Calculations on a free-standing wire, 0.96 nm across and running along [110], of ZrAl3 (I4/mmm) (D023 structure, 24 atoms per repeat, as Al18Zr6, 300 K, current along the wire) with PBEsol + non-self-consistent spin-orbit coupling on rescaled r²SCAN geometries (remark: not checked against measurements; functionals differ widely on its moments) yield a ballistic conductance of 3.38 G₀, a ballistic conductance per cross-sectional area of 0.360 ×10¹⁵ S/m², a ratio to the bulk's ballistic conductance per area of 0.830 and a ratio to the bulk's conductivity (at the same constant relaxation time) of 0.246.